gas-phase ligand exchange AlF3 + Si(CH3)3(N(CH3)2) → Al(N(CH3)2)F2 + SiF(CH3)3 by transition-state theory with Eckart tunneling on ωB97M-V//ωB97X-D3(BJ) (remark: not checked against measurements; overstated, as the saddle lies below the reactants; the pair may be trapped as a complex) -> base-10 logarithm of the high-pressure-limit probability of reaction per collision at 100 °C -0.1, base-10 logarithm of the high-pressure-limit probability of reaction per collision at 200 °C -1.1, base-10 logarithm of the high-pressure-limit probability of reaction per collision at 300 °C -2.0, base-10 logarithm of the high-pressure-limit probability of reaction per collision at 400 °C -2.6
the gas-phase oxidative addition Rh(Me-amd)(CO)2 + CH3OH → RhH(Me-amd)(CH3O)(CO)2, Me-amd: N,N'-dimethylacetamidinate by transition-state theory with Eckart tunneling on ωB97M-V//ωB97X-D3(BJ) (remark: this method missed its lab check on rates; may be far slower at low pressure) -> base-10 logarithm of the high-pressure-limit probability of reaction per collision at 100 °C -29.8, base-10 logarithm of the high-pressure-limit probability of reaction per collision at 200 °C -24.7, base-10 logarithm of the high-pressure-limit probability of reaction per collision at 300 °C -21.4, base-10 logarithm of the high-pressure-limit probability of reaction per collision at 400 °C -19.0
gas-phase reaction SiH₃F + H₂ → SiH₄ + HF by transition-state theory with Eckart tunneling on ωB97M-V//ωB97X-D3(BJ) (remark: this method missed its lab check on rates) -> base-10 logarithm of the high-pressure-limit probability of reaction per collision at 100 °C -36.2, base-10 logarithm of the high-pressure-limit probability of reaction per collision at 200 °C -29.2, base-10 logarithm of the high-pressure-limit probability of reaction per collision at 300 °C -24.6, base-10 logarithm of the high-pressure-limit probability of reaction per collision at 400 °C -21.3
gas-phase reaction InCl₃ + CH₃SH → In(CH₃S)Cl₂ + HCl by transition-state theory with Eckart tunneling on ωB97M-V//ωB97X-D3(BJ) (remark: this method missed its lab check on rates) -> base-10 logarithm of the high-pressure-limit probability of reaction per collision at 100 °C -4.7, base-10 logarithm of the high-pressure-limit probability of reaction per collision at 200 °C -4.7, base-10 logarithm of the high-pressure-limit probability of reaction per collision at 300 °C -4.7, base-10 logarithm of the high-pressure-limit probability of reaction per collision at 400 °C -4.7
the gas-phase protolysis SiCl3F + HF → SiCl2F2 + HCl by transition-state theory with Eckart tunneling on ωB97M-V//ωB97X-D3(BJ) (remark: this method missed its lab check on rates) -> base-10 logarithm of the high-pressure-limit probability of reaction per collision at 100 °C -19.8, base-10 logarithm of the high-pressure-limit probability of reaction per collision at 200 °C -16.5, base-10 logarithm of the high-pressure-limit probability of reaction per collision at 300 °C -14.3, base-10 logarithm of the high-pressure-limit probability of reaction per collision at 400 °C -12.7
gas-phase ligand exchange MeCpPtMe3 + SiCl₄ → MeCpPtMe2Cl + SiCl₃CH₃ by transition-state theory with Eckart tunneling on ωB97M-V//ωB97X-D3(BJ) (remark: not checked against measurements; part of the path wasn't followed, so the barrier may be higher) -> base-10 logarithm of the high-pressure-limit probability of reaction per collision at 100 °C -29.7, base-10 logarithm of the high-pressure-limit probability of reaction per collision at 200 °C -24.8, base-10 logarithm of the high-pressure-limit probability of reaction per collision at 300 °C -21.5, base-10 logarithm of the high-pressure-limit probability of reaction per collision at 400 °C -19.2
gas-phase abstraction Rh(MeCp)(chd) + OH → Rh(cyclo[CH2CHCHCHCHCH])(MeCp) + H2O, chd: 1,3-cyclohexadiene by transition-state theory with Eckart tunneling on ωB97M-V//ωB97X-D3(BJ) (remark: not checked against measurements; in ωB97M-V at 300 °C it's limited by collisions, so only an upper bound; part of the path wasn't followed, so the barrier may be higher; overstated, as the saddle lies below the reactants) -> base-10 logarithm of the high-pressure-limit probability of reaction per collision at 100 °C 0.0, base-10 logarithm of the high-pressure-limit probability of reaction per collision at 200 °C 0.0, base-10 logarithm of the high-pressure-limit probability of reaction per collision at 300 °C 0.0, base-10 logarithm of the high-pressure-limit probability of reaction per collision at 400 °C -0.2
the gas-phase ligand exchange GeCl(CH3)3 + Al(CH3)3 → Ge(CH3)4 + Al(CH3)2Cl by transition-state theory with Eckart tunneling on ωB97M-V//ωB97X-D3(BJ) (remark: not checked against measurements) -> base-10 logarithm of the high-pressure-limit probability of reaction per collision at 100 °C -15.0, base-10 logarithm of the high-pressure-limit probability of reaction per collision at 200 °C -13.0, base-10 logarithm of the high-pressure-limit probability of reaction per collision at 300 °C -11.8, base-10 logarithm of the high-pressure-limit probability of reaction per collision at 400 °C -10.8
vapor-phase conversion of GeH₃Cl and SiH₄ into GeH₄ and SiH₃Cl by exchange of ligands by transition-state theory with Eckart tunneling on ωB97M-V//ωB97X-D3(BJ) (remark: not checked against measurements) -> base-10 logarithm of the high-pressure-limit probability of reaction per collision at 100 °C -28.8, base-10 logarithm of the high-pressure-limit probability of reaction per collision at 200 °C -23.3, base-10 logarithm of the high-pressure-limit probability of reaction per collision at 300 °C -19.7, base-10 logarithm of the high-pressure-limit probability of reaction per collision at 400 °C -17.1
gas-phase protolysis Ir(CH2CHCHCH2)Cp + CH3OH → Ir(CH2CHCHCH2)(CH3O) + CpH by transition-state theory with Eckart tunneling on ωB97M-V//ωB97X-D3(BJ) (remark: this method missed its lab check on rates) -> base-10 logarithm of the high-pressure-limit probability of reaction per collision at 100 °C -25.8, base-10 logarithm of the high-pressure-limit probability of reaction per collision at 200 °C -21.4, base-10 logarithm of the high-pressure-limit probability of reaction per collision at 300 °C -18.5, base-10 logarithm of the high-pressure-limit probability of reaction per collision at 400 °C -16.5
the gas-phase abstraction Ti(CH3)2Cp2 + H → Ti(CH2)(CH3)Cp2 + H2 by transition-state theory with Eckart tunneling on ωB97M-V//ωB97X-D3(BJ) (remark: not checked against measurements) -> base-10 logarithm of the high-pressure-limit probability of reaction per collision at 100 °C -5.0, base-10 logarithm of the high-pressure-limit probability of reaction per collision at 200 °C -4.5, base-10 logarithm of the high-pressure-limit probability of reaction per collision at 300 °C -4.1, base-10 logarithm of the high-pressure-limit probability of reaction per collision at 400 °C -3.8
gas-phase protolysis Hf(N(CH3)2)3Cp + CH3OH → Hf(N(CH3)2)3(CH3O) + CpH by transition-state theory with Eckart tunneling on ωB97M-V//ωB97X-D3(BJ) (remark: this method missed its lab check on rates; part of the path wasn't followed, so the barrier may be higher) -> base-10 logarithm of the high-pressure-limit probability of reaction per collision at 100 °C -12.9, base-10 logarithm of the high-pressure-limit probability of reaction per collision at 200 °C -11.4, base-10 logarithm of the high-pressure-limit probability of reaction per collision at 300 °C -10.4, base-10 logarithm of the high-pressure-limit probability of reaction per collision at 400 °C -9.7
vapor-phase conversion of WHBr₄ and SiH₄ into WH₂Br₃ and SiH₃Br by exchange of ligands by transition-state theory with Eckart tunneling on ωB97M-V//ωB97X-D3(BJ) (ωB97X-V for some structures) (remark: not checked against measurements; strong spin-orbit coupling is left out) -> base-10 logarithm of the high-pressure-limit probability of reaction per collision at 100 °C -10.8, base-10 logarithm of the high-pressure-limit probability of reaction per collision at 200 °C -9.4, base-10 logarithm of the high-pressure-limit probability of reaction per collision at 300 °C -8.5, base-10 logarithm of the high-pressure-limit probability of reaction per collision at 400 °C -7.8
gas-phase reaction Mo(N(CH3)2)4 + C6H5OH → Mo(OC6H5)(N(CH3)2)3 + HN(CH3)2, second reactant: a molecular model of a phenolic hydroxyl; surface modeled: an oxidised carbon mask, or a resist by transition-state theory with Eckart tunneling on ωB97M-V//ωB97X-D3(BJ) (remark: not checked against measurements; overstated, as the saddle lies below the reactants) -> base-10 logarithm of the high-pressure-limit probability of reaction per collision at 100 °C -4.5, base-10 logarithm of the high-pressure-limit probability of reaction per collision at 200 °C -4.9, base-10 logarithm of the high-pressure-limit probability of reaction per collision at 300 °C -5.2, base-10 logarithm of the high-pressure-limit probability of reaction per collision at 400 °C -5.3
gas-phase reaction VOCl₃ + H₂O₂ → VO(OOH)Cl₂ + HCl by transition-state theory with Eckart tunneling on ωB97M-V//ωB97X-D3(BJ) (remark: this method missed its lab check on rates) -> base-10 logarithm of the high-pressure-limit probability of reaction per collision at 100 °C -11.9, base-10 logarithm of the high-pressure-limit probability of reaction per collision at 200 °C -10.5, base-10 logarithm of the high-pressure-limit probability of reaction per collision at 300 °C -9.5, base-10 logarithm of the high-pressure-limit probability of reaction per collision at 400 °C -8.8
gas-phase reaction GaHF₂ + H₂ → GaH₂F + HF by transition-state theory with Eckart tunneling on ωB97M-V//ωB97X-D3(BJ) (remark: this method missed its lab check on rates) -> base-10 logarithm of the high-pressure-limit probability of reaction per collision at 100 °C -17.3, base-10 logarithm of the high-pressure-limit probability of reaction per collision at 200 °C -14.3, base-10 logarithm of the high-pressure-limit probability of reaction per collision at 300 °C -12.4, base-10 logarithm of the high-pressure-limit probability of reaction per collision at 400 °C -11.0